According to r²SCAN+U, Ruddlesden-Popper BaGd2Mn2O7 (P4_2/mnm) has an average interband ε₂ between 800 and 2500 nm of 5.3.
According to DFT-r2SCAN, Sc6AlP2Se3 (C2/m) has an average interband ε₂ between 800 and 2500 nm of 18.
According to DFT-r2SCAN, YTiB4 (P6/mmm) has an average interband ε₂ between 800 and 2500 nm of 7.1.
At the DFT-r2SCAN level, ScZnAlGe2 (P3m1) shows an average interband ε₂ between 800 and 2500 nm of 16.
According to r²SCAN+rVV10, Y8SiTe4S3 (R-3m) has an average interband ε₂ between 800 and 2500 nm of 16.
According to DFT-r2SCAN, TmMn6Ge6 (P6/mmm) has an average interband ε₂ between 800 and 2500 nm of 34.
At the DFT-r2SCAN level, Ca3Cu2Zn (P4/mmm) shows an average interband ε₂ between 800 and 2500 nm of 7.3.
At the DFT-r2SCAN level, Ta2V (Cmcm) shows an average interband ε₂ between 800 and 2500 nm of 48.
According to DFT-r2SCAN, Pd3Pt5 (P4/mmm) has an average interband ε₂ between 800 and 2500 nm of 53.
According to DFT-r2SCAN, Sc6SbAs5 (C2/m) has an average interband ε₂ between 800 and 2500 nm of 8.9.
According to DFT-r2SCAN, Ba5Al5Sn (P-6m2) has an average interband ε₂ between 800 and 2500 nm of 22.
At the DFT-r2SCAN level, Nb8C2N (C2/m) shows an average interband ε₂ between 800 and 2500 nm of 43.
According to DFT-r2SCAN, La2Ge5 (Cmmm) has an average interband ε₂ between 800 and 2500 nm of 40.
According to DFT-r2SCAN, Ta2WCo9 (P4/mmm) has an average interband ε₂ between 800 and 2500 nm of 29.
At the DFT-r2SCAN level, Mg2InN (Cmcm) shows an average interband ε₂ between 800 and 2500 nm of 17.
According to DFT-r2SCAN, La2Ni3RhSb4 (P-4m2) has an average interband ε₂ between 800 and 2500 nm of 31.